DFT results

| Crystal | Space group | System | Theory | Remark | CBM depth below vacuum [eV] | expt. |
|---|---|---|---|---|---|---|
| Al4As3F3 | Cm | (010) surface, 4.0 Å film | HSE06@PBE | - | 3.25 | - |
| GaTe | - | neutral Te-on-Ga antisite (site 2 of 3) in a sheet, 36-atom cell | PBE | doubtful | 4.28 | - |
| LiInTe2(11-20) slab | P3m1 | 9.2 Å thick film | PBE | - | 4.37 | - |
| BP | - | sheet | optB86b-vdW | - | 4.30 | - |
| zincblende GaP(1 1 0) slab | - | 11.7 Å thick film | PBEsol | - | 4.07 | electron affinity = 3.45 eV (single crystal, (110) face, cleaved surface, approximate preliminary value, photoemission) |
| Al2NP | P3m1 | (11-20) surface, 10.5 Å film | r2SCAN+rVV10 | - | 3.82 | - |
| Al3PAs2 | P3m1 | (11-20) surface, 6.0 Å film | optB88-vdW | - | 5.19 | - |
| SnSi3(1 1 0) slab | C2/m | d_slab = 7.7 Å, hydrogen termination | PBE | - | 3.14 | - |
| Sb2S2BrI | Pmn21 | sheet, 1 layer | PBE0@PBE | doubtful: the step to a band edge, which was taken from another method's bands, may not hold here | 3.23 | - |
| YF3(10-10) slab | P-3m1 | 17.0 Å thick film | PBE | - | 1.58 | - |
| SnGePI | Pmn21 | isolated sheet, 1-layer | rev-vdW-DF2 | - | 4.32 | - |
| YTeF(1 0 0) slab | P4/nmm | 6.1 Å thick film | PBE | - | 2.83 | - |